[r2SCAN on HSE06 geometries] alpha-quartz SiO2 in P3221, Ga on Si's site, charge +1, spin 1, about C1 symmetry, nucleus: Si with 4 O at 1.58 to 1.69 Å, 1.69 Å from the atom with the most spin, the lower in isotropic coupling's size of 2 such (remark: HSE06, which gave the structure, may spread the hole too far; the isotropic part lacks core polarization): ²⁹Si isotropic hf coupling (A_xx + A_yy + A_zz)/3 = 14.4 MHz, ²⁹Si anisotropic HFCC A_aniso (A∥ = A_iso + 2A_aniso) = 0.25 MHz
[HSE06] beta-Si3N4 in P63/m, Ti on Si's site, charge -1, spin 1/2, about Cs symmetry, nucleus: Si with 4 N at 1.67 to 1.74 Å, 2.99 Å from the atom with the most spin, mean of 2 alike (remark: the isotropic part lacks core polarization): ²⁹Si isotropic hf coupling (A_xx + A_yy + A_zz)/3 = -30.9 MHz, ²⁹Si anisotropic HFCC A_aniso (A∥ = A_iso + 2A_aniso) = -1.73 MHz
[HSE06] 4H-silicon carbide, point defect H_{i}, 4H polytype, charge 0, spin 1/2, about C3v symmetry, nucleus: Si with 4 C at 1.88 to 1.89 Å, 2.48 Å from the atom with the most spin, mean of 3 alike (remark: this charge is never the stable one; the isotropic part lacks core polarization): ²⁹Si isotropic hf coupling (A_xx + A_yy + A_zz)/3 = -15.6 MHz, ²⁹Si anisotropic HFCC A_aniso (A∥ = A_iso + 2A_aniso) = -1.35 MHz
[HSE06] c-silicon, (Se_{Si} + v_{Si}) complex, charge -1, spin 1/2, about Cs symmetry, nucleus: Si with 4 Si at 2.36 to 2.40 Å, 4.12 Å from the atom with the most spin, mean of 2 alike (remark: sensitive to the k-mesh; rough, as it's sensitive to the k-mesh; the isotropic part lacks core polarization): ²⁹Si isotropic hf coupling (A_xx + A_yy + A_zz)/3 = -31.5 MHz, ²⁹Si anisotropic HFCC A_aniso (A∥ = A_iso + 2A_aniso) = -3.98 MHz
[PBEsol on HSE06 geometries] zinc-blende SiGe in F-43m, point defect B_{i}, an ordered alloy, charge 0, spin 1/2, about Cs symmetry, nucleus: Si with 1 B at 1.96 Å and 3 Ge at 2.38 to 2.47 Å, 2.92 Å from the atom with the most spin (remark: this charge is never the stable one; the isotropic part lacks core polarization): ²⁹Si isotropic hf coupling (A_xx + A_yy + A_zz)/3 = -58.7 MHz, ²⁹Si anisotropic HFCC A_aniso (A∥ = A_iso + 2A_aniso) = -0.18 MHz
[r2SCAN on HSE06 geometries] disilicon dinitride oxide (Si2N2O) in Cmc21, (v_{Si} + H_{i}) complex, charge -2, spin 1/2, about C1 symmetry, nucleus: Si with 3 N at 1.63 to 1.77 Å and 1 O at 1.67 Å, 4.58 Å from the atom with the most spin (remark: the isotropic part lacks core polarization): ²⁹Si isotropic hf coupling (A_xx + A_yy + A_zz)/3 = -8.63 MHz, ²⁹Si anisotropic HFCC A_aniso (A∥ = A_iso + 2A_aniso) = -1.10 MHz
[r2SCAN on HSE06 geometries] HfSiO4 in I41/amd, N on O's site next to a vacancy of O, charge 0, spin 1/2, about Cs symmetry, nucleus: Si with 1 N at 1.63 Å and 2 O at 1.64 Å, with the most spin (remark: this charge is never the stable one; the isotropic part lacks core polarization): ²⁹Si isotropic hf coupling (A_xx + A_yy + A_zz)/3 = -314 MHz, ²⁹Si anisotropic HFCC A_aniso (A∥ = A_iso + 2A_aniso) = -36.3 MHz
[DD-PBE0 on HSE06 geometries] monoclinic HfO2 in P21/c, Si on Hf's site next to a vacancy of O, charge +1, spin 1/2, on the O site with 3 Hf at a mean 2.08 Å, about C1 symmetry, nucleus: Si with 4 O at 1.67 to 1.72 Å, part of the defect, 3.33 Å from the atom with the most spin (remark: this charge is never the stable one; the isotropic part lacks core polarization): ²⁹Si isotropic hf coupling (A_xx + A_yy + A_zz)/3 = 2.08 MHz, ²⁹Si anisotropic HFCC A_aniso (A∥ = A_iso + 2A_aniso) = -0.40 MHz